Calculated properties

formula; space group; system; functional; result
Al5Ni2; R-3m, #166; (11-20) surface plane, d_slab = 7.0 Å; MACE-MPA-0 (machine-learned potential); surface energy 1.2 J/m2
GeSi; P6_3mc, #186; (10-10) surface plane, 10.2-Å-thick slab passivated with hydrogen; r2SCAN; ionization potential 4.5 eV